Task: estimate the r2SCAN with semicore states result for an O atom (bonded to 1 In, 1 Ga and 1 Zn at 1.82 to 2.09 Å) in amorphous In-Ga-Zn oxide (In:Ga:Zn = 2:1:2) (defect-free, quenched sample 4) (remark: such values missed their lab check; a learned potential made the glass).
Answer: ¹⁷O NMR quadrupolar coupling parameter C_Q 4.74 MHz

Q: What does r²SCAN give for the antipolar Pbca phase of ZrO2 with Zn substituted on 3.12% of the cation sites and 1.56% of the O sites vacant for charge compensation (fully relaxed Zr31ZnO63 supercell, one special quasi-random structure) (remark: not checked against measurements)?
A: The smallest pseudocubic lattice constant is 5.042 Å, the intermediate-length cell edge in the pseudocubic setting is 5.109 Å and the longest cell edge in the pseudocubic setting is 5.262 Å.

Task: estimate the RPBE + Boltzmann transport result for C14 ScRu2 (remark: the same calculation in r2SCAN missed its lab check; the mean free path is too short for Boltzmann transport to be reliable).
Answer: a-axis electron mean free path at 295 K, ρλ/ρ_ph 1.69 nm, EMFP at 295 K, ∥ c (ρλ product / phonon-limited resistivity) 1.41 nm, current-weighted average electronic mean free path in the a direction at 295 K 2.11 nm and λ_e along c (current-weighted, T = 295 K) 1.60 nm

Q: What does r2SCAN+rVV10//rev-vdW-DF2 give for molybdenum growth via MoCl5(gas) + 5/3 (CH3)3CNH2(gas) → Mo(solid) + 5/3 CH3C(CH2)CH3(gas) + 5/6 N2(gas) + 5 HCl(gas) (remark: this method missed its lab check, putting depositions too far uphill)?
A: The ΔE_rxn (electronic) is 3.72 eV, the Gibbs free energy of reaction at 200 °C and 1 bar partial pressure of each gas is -0.17 eV, the Gibbs free energy of reaction at 300 °C and 1 bar partial pressure of each gas is -0.84 eV and the Gibbs free energy of reaction at 400 °C and 1 bar partial pressure of each gas is -1.52 eV.

Task: estimate the RPBE//rev-vdW-DF2 result for the reaction O2* → 2 O* on Ir(111) precovered with 1.9 (EtCp) per nm² (1.61 nm² cell) (remark: the top lies below the separated reactants or products).
Answer: activation barrier relative to the adsorbed reactant -0.03 eV and reverse activation barrier from the separately adsorbed products 1.71 eV

Task: estimate the CCSD(T)//PBE0-D3(BJ) result for the gas-phase reaction GaMe2(dmp) → GaMe2 + dmp (dmp: 3-dimethylaminopropyl) (remark: not checked against measurements).
Answer: bond dissociation enthalpy at 298 K 389.5 kJ/mol

Task: estimate the ωB97M-V/SMD//B3LYP-D4 result for the oxidative reaction of CH3C(O)OOH with the Si–Si linkage of the silicon model cluster Si(SiH3)(OH)F–SiH3 in aqueous medium (explicit solvation by 3 extra waters, 1 molar etchant, oxidation in more than one elementary step) (remark: this method missed its lab check).
Answer: Gibbs free energy barrier at 25 °C (largest rise from the reactants or any preceding minimum) 61.5 kJ/mol, log10 of the reaction rate per bond in 1/s from the Eyring equation at 25 °C with 1 M etchant 2.0 and log k_2 (Eyring, per bond, k_2 in M⁻¹ s⁻¹, 25 °C, infinite dilution) 2.0

Task: estimate the PBE0-D3(BJ) result for the gas-phase reaction MoI3 → MoI2 + I.
Answer: Mo-I bond distance to the departing ligand in the reactant complex 2.580 Å, Σ(Wiberg-Mayer bond orders) to the leaving ligand 1.04, k_rel (relaxed force constant) of the bond undergoing dissociation 184 N/m, Σq_Bader over the atoms of the leaving ligand, reactant state -0.38 e and electronic dissociation energy to unrelaxed fragments 283 kJ/mol

Task: estimate the RPBE result for a substitutional antimony dopant in Al (remark: the same calculation in PBEsol missed its lab check).
Answer: elastic dipole P, with P_ij = P δ_ij (positive for expansion of the host) 6.4 eV

Q: What does PBE0-D3(BJ)/SMD//B3LYP-D4 give for the reaction of F⁻(aq) with the low-k SiOCH model cluster Si(OSiH3)(CH3)2-OSiH3 that breaks the Si–O bond (direct reaction in 1 M etchant without forming an adduct, 3 extra explicit solvent waters) (remark: this method missed its lab check; a lower path may exist)?
A: The Gibbs free energy barrier at 25 °C (largest rise from the reactants or any preceding minimum) is 125.4 kJ/mol and the log10 of the reaction rate per bond in 1/s from the Eyring equation at 25 °C with 1 M etchant is -9.2.

Task: estimate the r2SCAN+rVV10//rev-vdW-DF2 result for the surface reaction SiH3N(C(CH3)(NCH3))(CH3)(ads) → SiH2N(C(CH3)(NCH3))(CH3)(ads) + H(ads) on δ-Ni2Si(100) (Ni termination, b < a < c setting) (remark: the same calculation in rev-vdW-DF2 missed its lab check; it probably has a faster way to split).
Answer: activation barrier relative to the adsorbed reactant 0.01 eV and apparent activation energy relative to the gas-phase reactant -3.21 eV

Task: estimate the RPBE-D3//r2SCAN+rVV10 result for HfCl4 adsorbed on AlN(10-10), with one OH on each top Al and one H on each top N (coverage 1.08 per nm², intact) (remark: not checked against measurements; the surface is metastable, as it has a lower form).
Answer: binding energy to the surface (negative if bound) -1.94 eV

Task: estimate the LAK + Boltzmann transport with a constant mean free path result for LuNi2Ge2 (I4/mmm) (r2SCAN structure) (remark: the same calculation in r2SCAN missed its lab check; the mean Hall coefficient's sign depends on the scattering that is assumed).
Answer: ordinary R_H at 295 K (H ∥ a, low-field limit, negative if electron-like) 0.518 ×10⁻¹⁰ m³/C, R_H (ordinary, B → 0, B ∥ c, T = 295 K, negative if electron-like) -0.875 ×10⁻¹⁰ m³/C and ordinary ⟨R_H⟩ (295 K, B → 0, orientation average) 0.054 ×10⁻¹⁰ m³/C

Task: estimate the r²SCAN result for Al at the Σ7 (111) twist grain boundary in fcc Cu (sitting substitutionally on Cu positions, solute excess counted as 0.86 solute atoms per nm²) (remark: the solute changed the boundary's structure).
Answer: smallest distance between an aluminum atom and any copper atom 2.48 Å, Bader partial charge on the Al solute 1.71 e and additional expansion perpendicular to the boundary plane vs. the clean boundary 0.01 Å

Q: What does r2SCAN-D4//ωB97X-D3(BJ) give for the gas-phase dissociation SnCl4(PMe3) → SnCl4 + PMe3 (remark: not checked against measurements)?
A: The bond dissociation energy D_0 is 0.98 eV.

Task: estimate the CCSD(T)//ωB97X-D3(BJ) result for gas-phase silyl group transfer between NbCl5 and SiH2Cl2 producing Nb(SiHCl2)Cl4 and HCl (remark: not checked against measurements).
Answer: molar reaction enthalpy Δ_rH at T = 298 K 88.3 kJ/mol

Q: What does PBEsol ΔSCF on r2SCAN geometries give for a Hf atom (bonded to 5 O at 2.00 to 2.28 Å and 1 N at 2.12 Å; bonded to the added N; 2.9 Å into the amorphous HfO2 from the electrode's outer plane) at interstitial N (2.1 Å into the amorphous HfO2 from the electrode's outer plane) in a stack of HfO2/SiO2 (both amorphous) between (001)-oriented TiN electrodes with O added at an areal density of 1.7 nm⁻² (remark: atoms' shifts narrowly missed their lab check; one small model of the interface; includes a wider rearrangement of the stack; the oxide's binding energies are probably too high)?
A: The Hf 4f BE shift vs. HfF4(g) (solid from E_F, gas from E_vac) is -8.67 eV.

Q: What does r2SCAN-D4//ωB97X-D3(BJ) give for the gas-phase dissociation NiHBr → NiH + Br (remark: not checked against measurements)?
A: The bond dissociation energy D_0 is 3.18 eV.

Q: What does ωB97X-D3(BJ) give for the transition state of the gas-phase ligand exchange Ti(CH3)Cl3 + AlH3 → TiHCl3 + AlH2(CH3) (singlet path, step 1 of 2)?
A: The modulus of the imaginary frequency ω‡ is 211 1/cm, the Ti–Al bond length (additional bond between the reactants) is 3.02 Å, the MBO(Ti–Al) for the additional bond between reactants 1 and 2 is 0.22, the Cl–Al bond length (additional bond between the reactants) is 2.99 Å, the MBO(Cl–Al) for the additional bond between reactants 1 and 2 is 0.14 and the net Hirshfeld charge on the first reactant moiety is -0.05 e.

Q: What does GGA-PBEsol give for the band of the symmetric Si-C stretch of CH3 bonded to Si (one mode per cell) at the reacting site after the step SiMe3Cl → SiMe3* + Cl* on clean p(2×2)-reconstructed Si(100) surface with asymmetric dimers (cell area 1.2 nm²) (remark: not checked against measurements; the product may have lower forms)?
A: The IR intensity per cell with the field normal to the surface is 2.6 km/mol.

Q: What does r2SCAN+rVV10 give for polar orthorhombic (Pca21) Hf0.5Zr0.5O2 with Sm on 18.8% of the cation sites and compensating vacancies on 4.69% of the O sites (stress-free, one quasi-random Hf13Zr13Sm6O61 cell) (remark: the polar phase is strongly distorted; a more distorted form of the stress-free polar phase is lower)?
A: The density is 7.978 g/cc and the effective polar phonon wavenumber is 262 1/cm.

Task: estimate the r²SCAN result for an O atom (bonded to 2 Ga and 1 Zn; 3.49 Å from the defect) at interstitial H (charge -1; as a hydroxyl; nearest metals Ga at 2.5 Å, Ga at 2.5 Å, Zn at 2.9 Å, Ga at 3.0 Å and Ga at 3.2 Å) in amorphous Ga-Zn-O with Ga:Zn = 2:1 (remark: such values missed their lab check; a learned potential made the glass; metals trap two of the electrons, and in HSE06 such forms are almost never as stable as charge +1; includes a lasting rearrangement of the glass).
Answer: ¹⁷O NMR quadrupolar coupling parameter C_Q 4.71 MHz and EFG tensor asymmetry 0.49

Q: What does r2SCAN ΔSCF give for a tungsten dopant on an indium site in indium gallium zinc oxide (InGaZnO4) (P2/m) (Ga and Zn ordered in rows, charge +3, on the In site with 6 O at 2.15 to 2.21 Å, atom: W with 6 O at 1.87 to 2.04 Å, part of the defect) (remark: such values missed their lab check, which had only other elements)?
A: The W 4f initial-state CLS vs. W_Ga (q = +3) is -0.18 eV.

Q: What does r²SCAN give for P21/c Hf0.5Zr0.5O2 with 3.12% of the cations replaced by Ba, charge-balanced by O vacancies at 1.56% site concentration (epitaxially strained to the (001) plane of the polar phase at -2% biaxial strain, in its own lowest-energy orientation, single Zr16Hf15BaO63 SQS) (remark: not checked against measurements)?
A: The average low-frequency dielectric constant at constant strain is 18.3, the static relative permittivity perpendicular to the film plane, strain held fixed, long axis along the normal and twofold axis lying in the plane is 16.1, the orientationally averaged ε_∞ is 4.73, the lowest eigenvalue of the clamped static dielectric tensor is 15.5, the intermediate principal component of the static permittivity tensor (clamped) is 19.6 and the highest principal static k value at fixed strain is 19.9.